Simulation summary

The (10-14) surface of RbYbO2 (R-3m) (ending in O over RbYb, from the bulk band edges) was studied in r²SCAN, where its CBM depth below vacuum equals 2.3 eV.